{"formula": "Mo2RuCu (110)", "sg": "P4mm, no. 99", "case": "4.5 Å film", "xc": "DFT (LDA)", "remark": "doubtful: it includes the strain energy of another functional's geometry", "specific surface energy [J m-2]": 2.3}
{"formula": "Fe2Ir3", "sg": "R-3m", "case": "(0001) surface, 10.6 Å film", "xc": "DFT (r2SCAN)", "specific surface energy [J m-2]": 1.8}
{"formula": "VW2Si6 (001)", "sg": "C222, no. 21", "case": "12.9 Å film", "xc": "DFT (PBEsol)", "specific surface energy [J m-2]": 2.4}
{"formula": "PdAu", "sg": "Pmma", "case": "(100) surface, 4.7 Å film", "xc": "EAM (force field)", "specific surface energy [J m-2]": 1.2}
{"formula": "Ta4ZnGaC2 (11-20)", "sg": "P-6m2, no. 187", "case": "6.2 Å film", "xc": "r2SCAN+SOC", "remark": "doubtful: it includes the strain energy of another functional's geometry", "specific surface energy [J m-2]": 2.7}
{"formula": "Sc2N (11-20)", "sg": "P6_3mc, no. 186", "case": "4.8 Å film", "xc": "r2SCAN+D3(BJ)", "remark": "doubtful: the cells may differ in a second way, such as a distortion that only some of them made, so their differences needn't come from the stated change", "specific surface energy [J m-2]": 2.0}
{"formula": "Zr3NbC2N2 (11-20)", "sg": "P-6m2, no. 187", "case": "7.9 Å film", "xc": "hybrid DFT (HSE06)", "remark": "doubtful: it includes the strain energy of another functional's geometry", "specific surface energy [J m-2]": 3.1}
{"formula": "ZrS2 (zirconium(IV) sulfide)", "sg": "P2_1/m, no. 11", "case": "(100) facet, 4.8 Å film", "xc": "HISS", "remark": "doubtful: it includes the strain energy of another functional's geometry", "specific surface energy [J m-2]": 0.2}
{"formula": "Y2Pt2Sn (100)", "sg": "P4/mbm, no. 127", "case": "11.4 Å film", "xc": "MACE-MPA-0 (machine-learned potential)", "specific surface energy [J m-2]": 1.3}
{"formula": "Sr4GaBi (110)", "sg": "C2/c, no. 15", "case": "15.1 Å film", "xc": "DFT (r2SCAN)", "remark": "doubtful: a label or description may not fit the structure that was computed", "specific surface energy [J m-2]": 0.4}
{"formula": "KTaO3 (KTO)", "sg": "R-3, no. 148", "case": "(10-11) facet, 13.6 Å film", "xc": "vdW-DF-C09", "remark": "doubtful: it includes the strain energy of another functional's geometry", "specific surface energy [J m-2]": 0.7}
{"formula": "stannite CuZn2InS4", "sg": "I-42m", "case": "(100) surface, 5.4 Å film", "xc": "MACE-MPA-0 (machine-learned potential)", "specific surface energy [J m-2]": 1.0}
{"formula": "Ni2AgCuIn8 (110)", "sg": "P422, no. 89", "case": "13.9 Å film", "xc": "MACE-MPA-0 (machine-learned potential)", "specific surface energy [J m-2]": 0.5}
{"formula": "beta-TiCu3 (100)", "case": "6.4 Å film", "xc": "DFT (r2SCAN)", "specific surface energy [J m-2]": 2.0}
{"formula": "ZnO", "sg": "Pbca", "case": "(001) surface, 8.4 Å film", "xc": "hybrid DFT (HSE06)", "specific surface energy [J m-2]": 1.1}
{"formula": "CaZn (101)", "sg": "Pm-3m, no. 221", "case": "10.2 Å film", "xc": "DFT (PBEsol)", "specific surface energy [J m-2]": 0.7}
{"formula": "Y2Te3 (yttrium sesquitelluride)", "sg": "Fddd, no. 70", "case": "(010) facet, 12.1 Å film", "xc": "DFT (PBEsol)", "specific surface energy [J m-2]": 0.4}
{"formula": "CsKPt2O4 (010)", "sg": "Amm2, no. 38", "case": "12.7 Å film", "xc": "DFT (r2SCAN)", "specific surface energy [J m-2]": 0.2}
{"formula": "Pb6STe5 (10-10)", "sg": "P-3m1, no. 164", "case": "11.7 Å film", "xc": "vdW-DF-cx", "remark": "doubtful: it includes the strain energy of another functional's geometry", "specific surface energy [J m-2]": 0.5}
{"formula": "Zr3Ir2RhGa3 (10-10)", "sg": "P-62m, no. 189", "case": "12.4 Å film", "xc": "PET-OMat-S (machine-learned potential)", "specific surface energy [J m-2]": 1.9}
{"formula": "ZrNbCAs (11-20)", "sg": "P-3m1, no. 164", "case": "6.7 Å film", "xc": "hybrid DFT (HSE06)", "remark": "doubtful: it includes the strain energy of another functional's geometry", "specific surface energy [J m-2]": 2.4}
{"formula": "Ga5NAs4 (100)", "sg": "Imm2, no. 44", "case": "5.8 Å film", "xc": "DFT (r2SCAN)", "specific surface energy [J m-2]": 0.7}
{"formula": "HfTi2Sb (001)", "sg": "Cmcm, no. 63", "case": "3.9 Å film", "xc": "PET-MAD-S 1.6 (machine-learned potential)", "specific surface energy [J m-2]": 1.8}
{"formula": "Rh2Ga2Ge (10-10)", "sg": "P-3m1, no. 164", "case": "7.2 Å film", "xc": "DFT (r2SCAN)", "specific surface energy [J m-2]": 1.5}
{"formula": "Nb3IrPt2 (101)", "sg": "P4/mmm, no. 123", "case": "10.9 Å film", "xc": "DFT (PBEsol)", "specific surface energy [J m-2]": 3.0}
{"formula": "PdNiSn2 (10-10)", "sg": "P-3m1, no. 164", "case": "13.9 Å film", "xc": "HSE12s", "remark": "doubtful: it includes the strain energy of another functional's geometry", "specific surface energy [J m-2]": 1.0}
{"formula": "LaIrGe (001)", "sg": "P2_13, no. 198", "case": "12.9 Å film", "xc": "DFT (PBEsol)", "specific surface energy [J m-2]": 1.3}
{"formula": "Ti6Co7 (10-11)", "sg": "R-3m, no. 166", "case": "8.1 Å film", "xc": "MACE-MPA-0 (machine-learned potential)", "specific surface energy [J m-2]": 2.3}
{"formula": "CsCl2", "sg": "I4/mmm", "case": "(100) surface, 9.4 Å film", "xc": "r2SCAN+SOC", "specific surface energy [J m-2]": 0.2}
{"formula": "Pt3Pd2", "sg": "I4/mmm", "case": "(110) surface, 5.8 Å film", "xc": "EAM (force field)", "specific surface energy [J m-2]": 2.0}
{"formula": "LaIr2GeP (100)", "sg": "P4/nmm, no. 129", "case": "4.1 Å film", "xc": "DFT (PBEsol)", "specific surface energy [J m-2]": 1.4}
{"formula": "YIrGe (110)", "sg": "Pnma, no. 62", "case": "3.6 Å film", "xc": "r2SCAN+SOC", "remark": "doubtful: it includes the strain energy of another functional's geometry", "specific surface energy [J m-2]": 1.7}